Sc$_2$In$_2$S (R$\bar{3}$m, rhombohedral) | DFT (r2SCAN) | 3p orbital population per S atom (occupied states): 4.7 | centre of gravity of the occupied S 3p states with respect to the Fermi energy: -5.46 eV
ScHf$_2$P (Cmcm, orthorhombic) | DFT (r2SCAN) | modulus of the Sc atomic spin moment with SO coupling: 0.18 Bohr magnetons | spin contribution to the total magnetic moment with SOC: 0.76 μB per formula unit